We ran r2SCAN+rVV10 on Sn4PtSe10 (P-3m1) (+2% uniaxial strain along [11-20]) and found that its lattice parameter a is 3.813 Å, its unit-cell edge length c is 29.96 Å, its density is 6.347 g/cm3, its average nearest-neighbor distance is 2.667 Å, its shortest bond length from Pt to its first coordination sphere is 2.529 Å and its distance from platinum to the furthest atom in its first coordination sphere is 2.547 Å.
When LaNdO₃ (P3m1) (biaxial ε∥ = +1%, (0001) plane) is calculated with GGA-PBE, the volume per atom is 16.1 Å³/atom.
When ordered Cd₀.₄Zn₀.₆O (Imm2) is calculated with AM05, the calculated VBM–CBM gap is 0.23 eV. In experiments on Cd0.4Zn0.6O (alloy, wurtzite, P63mc), the optical gap is 2.95 eV (direct, electrodeposited polycrystalline film, optical transmission).
When CdSiN₂ (P3m1) (under 3 GPa pressure) is calculated with GGA-PBE, the volume per atom is 12.2 Å³/atom.